Calculations on Cr2TiSe6 (space group C2/m) with r2SCAN+SOC yield a μ_orb of Cr (spins ∥ [−0.47 0 1]) of -0.014 μ_B, a μ_orb of Ti (spins ∥ [−0.47 0 1]) of 0.000 μ_B and an orbital moment μ_L of Cr for b-axis magnetisation of -0.002 μ_B.
Calculations on GaNi2Pt6 (space group C2/m) with r2SCAN+SOC yield a MAE/V of 1.22 MJ/m³, a MAE of 0.49 meV per magnetic atom, a μ₀H_a of 12 T, a hardness parameter κ of 5.00 and a BH_max limit of 12 kJ/m³.
Calculations on La2Ir2Ga3 (space group C2/m) with r2SCAN meta-GGA yield an electric field gradient V_zz at Ir of 22.6 ×10²¹ V/m² and an Ir-site field-gradient asymmetry parameter of 0.30.
Calculations on the Mössbauer signal from 193Ir nuclei in Ir2Sn2Zn (space group Immm) with r2SCAN meta-GGA yield a quadrupole splitting ΔE_Q of Ir of -2.38 mm/s, an electric field gradient V_zz at Ir of -15.3 ×10²¹ V/m² and an Ir-site field-gradient asymmetry parameter of 0.21.
Calculations on the SiGe(110)/cubic ZnS(110) interface with r2SCAN+rVV10 (remark: not checked against measurements) yield a CBM of SiGe relative to ZnS of -0.14 eV.
Calculations on substitutional silicon on the vanadium site (Si_V) in BiO11Sr2V3 (space group P-1) (most favourable growth environment for this defect, position 2i, (x, y, z) = (0.37, 0.58, 0.24)) with r2SCAN with HSE06 band edges (remark: further charges may be stable) yield a defect formation energy at the valence band maximum (q = 0) of 1.45 eV and a defect formation energy at the valence band maximum (q = -1) of 2.68 eV.
With HSE06 hybrid DFT, we obtain for a gold interstitial defect (Au_i) in melt-quenched amorphous HfSiO4 (avg. over sites) (remark: this method missed its lab check; a learned potential made the glass; only 3 of 6 sites gave a value; often inside a band) a vertical level position in the gap measured from E_V, charge change +2 to +3 of -0.82 eV and an unrelaxed charge transition level, energy below E_CBM, +2 → +3 in the +2 geometry of 6.81 eV.
With r2SCAN meta-GGA, we obtain for CaMn5O24Sr7Ti3 (space group Cm) a mean-field ordering temperature of 185 K and a paramagnetic Curie–Weiss temperature of -258 K.
Calculations on a-FeB (atomic ratio Fe:B = 85:15) with r2SCAN meta-GGA (remark: a learned potential made the glass) yield a Young modulus of 145.922 GPa.
Calculations on Ag3Sn2Si3P6 (space group I-43m) with r2SCAN meta-GGA yield a hole-polaron mass m_pol of 0.77 m0.
Calculations on Co2CuHf2 (space group Immm) with r2SCAN meta-GGA yield a Néel temperature of 145 K, a magnon band width of 449 meV and a maximum magnon velocity of 21 km s⁻¹.
Calculations on the monoclinic Al2O3(100)/Zn2SnO4(011) [spinel (111)] interface with r2SCAN+rVV10 with HSE06 band edges yield a VBM of Al2O3 relative to Zn2SnO4 of -0.22 eV and a CBM of Al2O3 relative to Zn2SnO4 of 3.60 eV.
Calculations on holes in the valence band of O8Sr2Te3 (space group C2/c) with r2SCAN+SOC (remark: The holes are so heavy that they may hop rather than move in bands, which the calculation assumes) yield a (S²σ/τ)_max at T = 300 K of 5.0 ×10¹⁰ W/(m K² s), a (S²σ/τ)_max at T = 600 K of 3.7 ×10¹⁰ W/(m K² s) and a (S²σ/τ)_max at T = 900 K of 4.0 ×10¹⁰ W/(m K² s).
With HSE06+SOC, we obtain for holes in the valence band of C4H2KN3O (space group P21/c) (remark: The holes are so heavy that they may hop rather than move in bands, which the calculation assumes) a Seebeck coefficient at 600 K and a carrier concentration of 1e+18 cm⁻³ of 818 μV K⁻¹, a Seebeck coefficient at 600 K and a carrier concentration of 1e+19 cm⁻³ of 619 μV K⁻¹, a Seebeck coefficient at 600 K and a carrier concentration of 1e+20 cm⁻³ of 420 μV K⁻¹ and a Seebeck coefficient at 600 K and a carrier concentration of 1e+21 cm⁻³ of 217 μV K⁻¹.
With r2SCAN shifted to the HSE06 gap, we obtain for Ce2LiNaS4 (space group Imma) a RI at 589 nm (along a) of 2.20, a n_b(589 nm) of 2.19 and a n (E ∥ c, λ = 589 nm) of 2.20.
With DD-RSH-CAM, we obtain for substitutional vanadium on the zinc site in kesterite Ag2GeS4Zn (space group I-4) a (0/+) defect level above the top of the valence band of 1.58 eV and a (0/+) defect level below the bottom of the conduction band of 1.10 eV.
Calculations on a boron self-interstitial (B_i) in B2CsNbO6 (space group Pmn21) (under the most favorable growth conditions for the defect) with r2SCAN with HSE06 band edges yield a defect formation energy at the valence band maximum (q = +3) of -8.70 eV, a defect formation energy at the valence band maximum (q = +2) of -5.58 eV and a defect formation energy at the valence band maximum (q = -1) of 8.14 eV.
Calculations on CaCu3O12Rh4 (space group Im-3) with HSE06 hybrid DFT yield a theoretical bandgap of 0.20 eV.
With r2SCAN+SOC, we obtain for zincochromite (zinc chromite) a MAE/V of 0.086 MJ/m³ and a MAE of 0.019 meV per magnetic atom.
With r2SCAN with HSE06 band edges, we obtain for In on Zn's site in ZnO (space group F-43m) (in the growth that favours it most) (remark: further charges may be stable) a defect formation energy at the valence band maximum (q = 0) of 0.51 eV.
With r2SCAN+SOC, we obtain for KMnGa2(PO4)3·2H2O (space group C2/c) a MAE/V of 0.0035 MJ/m³ and a MAE of 0.0063 meV per magnetic atom.
Calculations on R-3m Sb(0001) on Fm-3m PbS(111) with r2SCAN+rVV10 with HSE06 band edges (remark: this method failed a lab check: a barrier's change between two metals on one substrate) yield a Schottky barrier to the conduction band of -0.01 eV.
Calculations on FePd9Te2 (space group P4/mmm) with r2SCAN+SOC yield a m_orb(Fe) for M ∥ c of 0.042 μ_B, a m_orb(Te) for M ∥ c of -0.001 μ_B, a local orbital moment on Fe for spin quantisation along the a axis of 0.061 μ_B and a local orbital moment on Te for spin quantisation along the a axis of -0.002 μ_B.
With r2SCAN meta-GGA, we obtain for the Mössbauer signal from 197Au nuclei in AlAuCSc2 (space group P4/mmm) a quadrupole splitting ΔE_Q of Au of 0.99 mm/s, an electric field gradient V_zz at Au of 9.36 ×10²¹ V/m² and an Au-site field-gradient asymmetry parameter of 0.00.